Computed values

r2SCAN predicts that zinc-blende vanadium nitride has a formation enthalpy of -1.1 eV per atom. When VN (B1, Fm-3m) is measured, the formation enthalpy is -217.3 kJ/mol, or -1.126 eV/atom. r2SCAN predicts that Al1 B3 Ga2 in No. 2 has a formation enthalpy of 0.1 eV per atom. r2SCAN gives Ca2TiVN4 in R-3m a formation enthalpy of -1.4 eV per atom. r2SCAN predicts that Sr2C3 in C2/m has a formation enthalpy of -0.2 eV per atom. r2SCAN predicts that Mn1 N1 Ti1 in No. 129 has a formation enthalpy of -1.3 eV per atom. r²SCAN+U gives Fe2O3 in Pc a formation enthalpy of -1.7 eV per atom. Measurements on Fe2O3 (hematite, R-3c) find a formation enthalpy of -196.5 kcal/mol (298 K). r2SCAN gives ScCrC2 in P63/mmc a formation enthalpy of -0.4 eV per atom. r²SCAN+U predicts that cubic barium manganite has a formation enthalpy of -2.4 eV per atom. r2SCAN predicts that Ga1 In1 O4 Sr1 in No. 2 has a formation enthalpy of -2.3 eV per atom. r2SCAN predicts that In1 Mo1 O1 in No. 113 has a formation enthalpy of -0.9 eV per atom. PBEsol gives L21 Co2ZrSn a formation enthalpy of -0.4 eV per atom. r²SCAN+U predicts that F5 Fe2 in No. 2 has a formation enthalpy of -2.6 eV per atom.